| Formula | Space group | Theory | Remark | Highest Γ-point phonon frequency [cm^-1] |
|---|---|---|---|---|
| orthorhombic Sc₂Pt₂Ge₃ | Cmcm | PET-OMat-S (machine-learned potential) | without LO-TO splitting | 293 |
| tetragonal In₃CuO | P4/mbm | DFT-LDA | without LO-TO splitting | 197 |